DFT results

Al5 Ti2 (No. 139), neutral Al self-interstitial, 35-atom cell, Ti-rich by PET-OMAD-S (machine-learned potential) -> E_form 3.1 eV
Hf1 Se8 Sn1 Ta2 (No. 10), neutral Ta-on-Se antisite defect (next to 1 Sn and 2 Ta), 36-atom cell, from the pure elements by PET-MAD-S 1.6 (machine-learned potential) (remark: doubtful: it includes the strain energy of another functional's geometry) -> E_form 2.7 eV
Al6 Co1 Cu2 Rh1 (No. 156), neutral Rh-on-Al antisite defect (next to 6 Al, 3 Co, 1 Cu and 1 Rh), 30-atom cell, from the pure elements by OFR2 (remark: doubtful: it includes the strain energy of another functional's geometry) -> E_form 1.0 eV
Cu1 Ni1 Y1 Zn1 (No. 160), neutral Zn vacancy defect, 32-atom cell, from the pure elements by HSE06 (remark: doubtful: it includes the strain energy of another functional's geometry) -> E_form 1.7 eV
Al3 Co1 Ni3 Pt1 (No. 99), neutral Ni-on-Co antisite defect, 32-atom cell, from the pure elements by SevenNet-0 (machine-learned potential) -> E_form 0.0 eV
Ta3W5 (Im-3m), neutral N interstitial, 32-atom cell, W-rich by PET-MAD-S 1.6 (machine-learned potential) -> E_form -0.8 eV
Hf4 Mg1 S8 (No. 12), neutral S vacancy defect (site 1 of 3), 26-atom cell, from the pure elements by HSE06 (remark: doubtful: it includes the strain energy of another functional's geometry) -> E_form 4.3 eV
Ag1 La2 Pt3 Si4 (No. 115), neutral Si vacancy defect (site 1 of 3), 40-atom cell, from the pure elements by PBEsol -> E_form 2.2 eV
Cd1 S3 Te1 Zn3 (No. 8), neutral Te self-interstitial, 32-atom cell, from the pure elements by PBEsol -> E_form 2.0 eV
Ge2 Ni5 (No. 66), neutral Ni-on-Ge antisite defect, 28-atom cell, Ni-rich by MS2 (remark: doubtful: it includes the strain energy of another functional's geometry) -> E_form 0.8 eV
Fe6CoNi (R-3m), neutral Co-on-Fe antisite (next to 8 Fe), 32-atom cell, from the pure elements by PBEsol -> E_form -0.1 eV
Ge1 La1 Zr1 (No. 129), neutral Zr vacancy defect, 24-atom cell, from the pure elements by r²SCAN+SOC (remark: doubtful: it includes the strain energy of another functional's geometry) -> E_form 1.6 eV
Ag1 In3 Sb2 Te2 (No. 115), neutral Sb vacancy defect, 32-atom cell, from the pure elements by r²SCAN -> E_form 2.6 eV
K3NiO2 (P41212), neutral Ni vacancy, 24-atom cell, from the pure elements by r²SCAN+rVV10 (remark: doubtful: it includes the strain energy of another functional's geometry) -> E_form 1.5 eV
As3 Ga6 P2 Sb1 (No. 25), neutral Sb-on-P antisite defect, 24-atom cell, from the pure elements by PET-MAD-S 1.6 (machine-learned potential) -> E_form 0.8 eV
Al1 Ca2 La1 N1 (No. 123), neutral Ca vacancy defect, 30-atom cell, from the pure elements by r²SCAN -> E_form 2.4 eV
Al3 Cu1 Rh4 (No. 166), neutral Cu vacancy defect, 32-atom cell, from the pure elements by r²SCAN -> E_form 1.4 eV
Al4 Cu1 Ir2 (No. 166), neutral Al vacancy defect (10-fold site), 49-atom cell, from the pure elements by PET-OMat-S (machine-learned potential) -> E_form 2.0 eV
As3 Rh6 Sb1 Sr1 (No. 187), neutral As-on-Rh antisite defect (4-fold site), 33-atom cell, from the pure elements by MS-B86bl (remark: doubtful: it includes the strain energy of another functional's geometry) -> E_form 2.3 eV
Mo1 Si8 V1 W2 (No. 123), neutral Si-on-Mo antisite defect, 48-atom cell, from the pure elements by r²SCAN+SOC (remark: doubtful: it includes the strain energy of another functional's geometry) -> E_form 5.7 eV
Co2 Nb1 Pt1 (No. 123), neutral Co vacancy defect, 32-atom cell, from the pure elements by MACE-MPA-0 (machine-learned potential) -> E_form 1.6 eV
Cd1 Mg3 O7 Zn3 (No. 8), neutral Cd-on-Mg antisite defect (site 1 of 3), 28-atom cell, from the pure elements by MACE-MPA-0 (machine-learned potential) -> E_form 3.4 eV
As3 Sb1 Te4 Y8 (No. 166), neutral Te vacancy defect (site 1 of 2), 32-atom cell, from the pure elements by r²SCAN -> E_form 3.9 eV
Ni3 Sn7 (No. 229), neutral Sn vacancy defect (7-fold site), 40-atom cell, Sn-rich by r²SCAN+rVV10 (remark: doubtful) -> E_form -0.2 eV
BaZnAl3 (I4mm), neutral Zn vacancy, 45-atom cell, from the pure elements by rev-vdW-DF2 (remark: doubtful: it includes the strain energy of another functional's geometry) -> E_form 1.4 eV
Al2 Ca3 Ga4 (No. 12), neutral Ca vacancy defect (12-fold site), 27-atom cell, from the pure elements by PBEsol -> E_form 2.8 eV
Br4 Te1 (No. 15), neutral Br vacancy defect (1-fold site), 30-atom cell, Te-rich by rVV10 (remark: doubtful: it relaxed to a cell whose proportions differ from the given one's by over 8%) -> E_form 0.7 eV
Hg3 Se2 Te2 Zn1 (No. 160), neutral Hg vacancy defect (site 3 of 3), 32-atom cell, from the pure elements by LDA (remark: doubtful: it includes the strain energy of another functional's geometry) -> E_form 1.4 eV
C3 Nb3 Ta1 W2 (No. 156), neutral W-on-Nb antisite defect (site 3 of 3), 36-atom cell, from the pure elements by r²SCAN -> E_form 0.9 eV
C1 La1 N2 O2 Y1 (No. 156), neutral La vacancy defect, 28-atom cell, from the pure elements by PBEsol -> E_form 12.3 eV
Ni1 S6 Ta2, neutral S vacancy defect (next to 1 Ni and 2 Ta) in a sheet, 27-atom cell, from the pure elements by AM05 (remark: doubtful: it includes the strain energy of another functional's geometry) -> E_form 2.4 eV
LaSAt (R-3m), neutral La interstitial, 24-atom cell, from the pure elements by HSE06+D3(BJ) (remark: doubtful: it includes the strain energy of another functional's geometry) -> E_form 1.0 eV